Calculated properties

With PBE, we obtain for B2 RuSi (-3% strain along the [110] axis, no transverse cell relaxation) a strain energy of 14.39 meV/atom and a uniaxial stress (+ tensile, − compressive) of -12.69 GPa.

Calculations on Ti2Pt3Se10 (titanium platinum selenide) in P-3m1, trigonal ((11-20) biaxial strain, ε = -0.5%) with PBE+D3(BJ) yield a strain energy of 0.406 meV/atom and an avg. in-plane stress (+ = tension) of -0.562 GPa.

Calculations on Co2Ni3Si10 (cobalt nickel silicide) in Immm, orthorhombic (uniaxially strained by +3% along [100]) with PBEsol yield a strain energy of 7.424 meV/atom and a uniaxial stress (+ tensile, − compressive) of 6.441 GPa.

With PBEsol, we obtain for GaAlNP in P3m1, trigonal (uniaxially strained by +2.4% along [11-20]) a strain energy of 3.274 meV/atom and a uniaxial stress (+ tensile, − compressive) of 2.831 GPa.

With MACE-MPA-0 (machine-learned potential), we obtain for Ba4PdO6 in R-3c (+2.4% biaxial strain in the (10-10) plane, other dimensions held) a strain energy of 9.191 meV/atom and an avg. in-plane stress (+ = tension) of 3.043 GPa.

Calculations on Co3Ni3Sn4TeS3 in Cm (-0.8% uniaxial strain along [010]) with PET-OMAD-S (machine-learned potential) yield a strain energy of 0.334 meV/atom and a uniaxial stress (+ tensile, − compressive) of -0.843 GPa.

With SevenNet-l3i5 (machine-learned potential), we obtain for Al2AsN in Cm (-0.5% biaxial strain in the (010) plane) a strain energy of 0.369 meV/atom and an avg. in-plane stress (+ = tension) of -0.754 GPa.

Calculations on AgCu7O4 (silver copper oxide) in R-3m, rhombohedral (uniaxially strained by -4.5% along [1-100]) with PBE yield a strain energy of 2.045 meV/atom and a uniaxial stress (+ tensile, − compressive) of -0.946 GPa.